Calculated properties

With r2SCAN meta-GGA, we obtain for ZnTe (F-43m) (no spin) a G of 25.2 GPa and a tensile modulus of 64.7 GPa. Experiment gives ZnTe (F-43m) a shear modulus of 23.5 GPa. Experiment gives ZnTe (zincblende, F-43m) a Young's modulus of 64 GPa (isotropic polycrystal average).